amorphous In-Ga-Zn-O (In:Ga:Zn = 5:1:3), In atom (bonded to 6 O; 3.57 Å from the defect) at interstitial H (charge -1; as H on metal; nearest metals In at 2.0 Å, In at 2.0 Å, Zn at 2.6 Å, Zn at 3.0 Å and Ga at 3.2 Å) by DFT-r2SCAN (remark: such values missed their lab check, which had only other elements; a learned potential made the glass; usually not the lowest form at this charge; the sign means little, as η is near 1) -> ¹¹⁵In NQCC (C_Q) 139 MHz, asymmetry ηQ of the quadrupole coupling tensor 0.92
α-cristobalite SiO2(101) terminated by 4.9 non-geminal single silanol groups per nm², reaction O-Mn(iPr-amd)* + H2O + H2O → O-Mn(OH)* + HiPr-amd + H2O (co-reactant's ligand exchange; following O-H* + Mn(iPr-amd)2 → O-Mn(iPr-amd)* + HiPr-amd; the grafted Mn is bonded to one O and one OH of the surface; iPr-amd = N,N'-diisopropylacetamidinato), 1.63 nm² supercell by HSE06-D3(BJ)//r²SCAN+rVV10 (remark: r2SCAN+rVV10 missed its lab check on barriers; a barrierless path may exist; a lower path may exist) -> activation barrier relative to the adsorbed state 0.53 eV, TS energy vs. separated reactants -0.72 eV, reverse barrier from the adsorbed products 0.65 eV, overall reaction barrier, maximum energy rise from any state to a subsequent state, including product desorption 2.14 eV
fluorosilicate glass (SiOF) with 7 atomic percent fluorine (model composition Si36F8O68), reaction Si-O + H2S → Si-SH + H-O of one molecule with one Si-O bond, molecular precursor state at one 132° Si–O–Si bridge selected for a low transition state, bond to be broken 1.63 Å, 4 O on the attacked Si, 2 Si on the leaving O by r²SCAN+rVV10 (remark: the glass is a bond-switching model) -> Bader atomic charge Q of the attacked silicon centre 3.27 e, net Bader charge on the departing O -1.62 e, q_Bader(S of the molecule) 0.02 e, atoms-in-molecules (AIM) net charge of the transferred hydrogen 0.01 e
bixbyite In2O3, H_i–O_i, total magnetization (μB): 1 for q = 0, 0 for q = -1 by DFT-r2SCAN (remark: one charge is never the lowest (negative U)) -> ΔQ in the one-dimensional configuration coordinate diagram (0/-1) 3.48 amu^½ Å, largest atomic displacement between the 0 and -1 charge states 0.18 Å
CH3CH(CH3)OH* dissociation to CH3CH(CH2)OH* and H* on Ru(0001) with 1.9 preadsorbed methylcyclopentadienyl groups per nm², supercell area of 1.59 nm² by rev-vdW-DF2 (remark: this method missed its lab check on clean surfaces' barriers; the clean surface's cell may differ in width) -> ΔETS relative to the clean surface (gas-phase reference for both) 0.28 eV
5-coordinate surface site on α-AlF3(01-12), ligand transfer F* + Ga(NMe2)3 → NMe2* + GaF(NMe2)2, which hands NMe2 to a top Al atom (originally bonded to 5 F), 1.92 nm² supercell by HSE06-D3(BJ)//r²SCAN+rVV10 (remark: not checked against measurements) -> adsorption energy before reaction (negative if bound) -3.15 eV, E(adsorbed products) − E(separated reactants) -2.17 eV, E_rxn for the most stable form of the surface found, isolated reactants to isolated products 0.54 eV
the Wulff shape of rutile (P42/mnm) GeO2, with water at a chemical potential of -1.0 eV from a free molecule's energy at 0 K, built from the faces (001), (100), (101), (110) by r²SCAN+rVV10 (remark: not checked against measurements) -> area share of the (110) faces 57 %, area share of the (101) faces 41 %, area share of the (100) faces 1 %, area share of the (001) faces 1 %
TaN in Fm-3m, cleavage on the (110) plane, cut between atomic planes 1.55 Å apart, with Ta and N outermost on both sides by DFT-r2SCAN (remark: in r2SCAN the structure is unstable, or nearly so, even before it's strained; r2SCAN probably overstates the clean faces' magnetism) -> largest local moment μ_max for a cleavage gap opened by 3.6 Å without relaxation 0.34 Bohr magnetons, largest local moment μ_max in the unrelaxed, widely separated halves 0.39 Bohr magnetons
clean (100) surface of germanium with p(2×2) ordering of buckled dimers, Cl atom (bonded to Ge of the surface; one of 2 alike) of reacted GeCl4 (split into Cl2Ge (on Ge) and 2 × Cl (on Ge)), 0.78 nm⁻² coverage by PBEsol ΔSCF on r²SCAN+rVV10 geometries (remark: its lab check passed, but had no case like this; other products may be lower) -> Cl 2p3/2 core-level binding energy (CLBE, from the surface's pre-adsorption vacuum level, aligned to one measured peak) 202.87 eV
amorphous Si44O66 (SiOₓ, x = 1.5), reaction Si-O + NH3 → Si-NH2 + H-O of one molecule with one Si-O bond, at one 1.64 Å bond picked for a low transition state, with the attacked Si bonded to 3 O and 1 Si, and the leaving O to 2 Si at an angle of 141° to the bond, in the product by r²SCAN+rVV10 (remark: the glass is a bond-switching model) -> Bader atomic charge Q of the attacked silicon centre 2.37 e, net Bader charge on the departing O -1.51 e, q_Bader(N of the molecule) -1.60 e, atoms-in-molecules (AIM) net charge of the transferred hydrogen 0.64 e
amorphous In-Zn mixed oxide with a molar In-to-Zn ratio of 1:2, Zn atom (bonded to 4 O; 3.11 Å from the defect) at interstitial H (charge -1; as H on metal; nearest metals Zn at 1.6 Å, In at 2.2 Å, Zn at 2.4 Å, In at 3.1 Å and Zn at 3.1 Å) by LAK on r²SCAN geometries (remark: such values missed their lab check; a learned potential made the glass; usually not the lowest form at this charge) -> ⁶⁷Zn C_Q 25.8 MHz
reaction SnF4(AsH3)(g) + e⁻ → SnF3(AsH3)(g) + F⁻(g) by CCSD(T)//ωB97X-D3(BJ) (remark: not checked against measurements) -> thermodynamic threshold energy at 0 K 1.43 eV
gas-phase ligand exchange Pt(MeCp)(CH3)3 + AlH3 → PtH(MeCp)(CH3)2 + AlH2(CH3) by ωB97X-D3(BJ) -> reaction entropy ΔSr (298 K, 1 bar) 32.5 J/(mol K)
monoclinic HfO2 in P21/c, W on Hf's site next to Zr on Hf's site, charge +1, spin 1/2, about C1 symmetry, nucleus: Zr with 7 O at 2.04 to 2.29 Å, part of the defect, 3.45 Å from the atom with the most spin by PBEsol on HSE06 geometries (remark: hardly checked against measurements for such a metal; the isotropic part is numerically unsure by about 3 MHz; the isotropic part lacks core polarization) -> a_iso(⁹¹Zr) -1.79 MHz
product adduct in the gas-phase ligand-exchange reaction of WO2Cl2 with SiH(CH3)3 to give WH(O)2Cl and SiCl(CH3)3, singlet state by PBE0-D3(BJ)//ωB97X-D3(BJ) (remark: not checked against measurements) -> relative enthalpy at 298 K (vs. separated reactants) -13.6 kJ/mol
(Ga, V)-codoped t-Hf0.5Zr0.5O2 (P42/nmc) with dopants on 9.38% and 9.38% of cation sites, respectively, no applied stress, one SQS realization with cell contents Hf13Zr13Ga3V3O64 by HSE06 on r²SCAN+rVV10 geometries (remark: the same calculation in r2SCAN+rVV10 missed its lab check; the tetragonal cell is distorted, and is tetragonal only on average) -> energy above the polar orthorhombic phase (Pca2_1) -45.5 meV per formula unit
otherwise clean InN(10-10), reaction NH3(g) + C2H5* → NH2* + C2H6(g) (exchange with a surface group; the molecule's H atom bonds to the surface group's C atom, and the rest of the molecule stays on the surface) at a surface In atom, a neighbouring N bears H, 1.61 nm² cell by transition-state theory on HSE06-D3(BJ)//r²SCAN+rVV10 (remark: not checked against measurements; the barrier may be largely the molecule's release from another site) -> log10(rate/s⁻¹) per free site from the gas at 1 Torr, 400 °C 1.2, log10(rate/s⁻¹) per free site from the gas at 1 Torr, 550 °C 1.4, log10(rate/s⁻¹) per free site from the gas at 1 Torr, 700 °C 1.5, log10 of the rate constant in s⁻¹ from the adsorbed state at 400 °C 1.4, log10 of the rate constant in s⁻¹ from the adsorbed state at 550 °C 3.5, log10 of the rate constant in s⁻¹ from the adsorbed state at 700 °C 4.9
4H-SiC in P63mc, As_Si–Ti_Si, 4H polytype, charge 0, spin 1/2, on the hexagonal site of Si and the quasi-cubic site of Si, about Cs symmetry, nucleus: As with 4 C at 1.89 to 1.94 Å, part of the defect, 3.2 Å from the atom with the most spin by PBEsol on HSE06 geometries -> CQ(⁷⁵As) -27.5 MHz, spin-up minus spin-down electron count in the atom's Voronoi cell 0.033 electrons
reaction Ni(iPr-amd)2* → Ni(iPr-amd)* + iPr-amd* on Al/Ni-terminated NiAl(110) precovered with 21.9 Ni per nm², 1.64 nm² cell, iPr-amd: N,N'-diisopropylacetamidinate by optB88-vdW//rev-vdW-DF2 (remark: the same calculation in rev-vdW-DF2 missed its lab check on clean surfaces' barriers; the barrier may be far too high, as the path may not begin at the reactant's lowest pose; the surface itself rearranges; the program warned about an electronic state; the clean surface was searched harder than the layer; it binds differently on the clean surface) -> ΔETS relative to the clean surface (gas-phase reference for both) -2.09 eV
Cl_O-doped α-Ga2O3 (R-3c) at 4.17% O-site occupancy (2.6×10^21 cm^-3), periodically repeated neutral dopants, lattice constants fixed at the undoped r2SCAN values, no SOC by LAK on r²SCAN geometries (remark: not checked against measurements) -> doped-to-undoped band velocity ratio at the Fermi surface, corrected for supercell band folding 0.97, spectral weight of the unfolded band at the Fermi surface 95 %, chlorine admixture in the band at the Fermi energy 2.0 %, site-projected band weight at the Fermi surface (replaced atom, before doping) 2.0 %
cobalt silicide (CoSi2) in Fm-3m, Fe_Si by PBEsol on r²SCAN geometries -> atomic magnetic moment of iron 1.72 Bohr magnetons
amorphous In-Ga-Zn-O (In:Ga:Zn = 2:1:3), O atom (bonded to 3 In and 1 Zn; 2.28 Å from the defect) at an O vacancy (charge +2; the missing O was bonded to 2 In and 2 Zn; nearest metals Zn at 1.8 Å, In at 2.6 Å, Zn at 2.6 Å, In at 2.7 Å and In at 3.4 Å) by DFT-r2SCAN (remark: not checked against measurements; a learned potential made the glass; includes a lasting rearrangement of the glass; without the cell's charged background, about 0.2 eV higher per unit of positive charge; with the core hole its sign may differ) -> initial-state O 1s core-level shift (CLS) from the mean O binding energy in the defect-free film -0.27 eV, initial-state contribution to the O 1s binding energy shift, referenced to the same atom with no defect present -0.08 eV
CCHCHCHC/D0_23-ZrAl3(110) (Al-terminated) by rev-vdW-DF2 (remark: this method missed its lab check) -> formation energy relative to CH4(g) and H2(g) 6.33 eV
Ta in Im-3m, vacancy-assisted Ga migration, substitutional on the Ta site, paired with V_Ta by DFT-r2SCAN (remark: not checked against measurements) -> migration barrier in all three dimensions 0.95 eV, energy of the highest solute–vacancy exchange transition state above the lowest-energy solute–vacancy pair 0.82 eV, solute–vacancy binding energy (positive = attractive) 0.45 eV